DFT results

Co4AuNa3O8 (space group Imm2)
functional: HSE06
remark: doubtful: the cell and its end members may not have kept one structure
mixing enthalpy with respect to P63/mmc AuCoO2 and P63/mmc NaCoO2: 42.82 meV atom⁻¹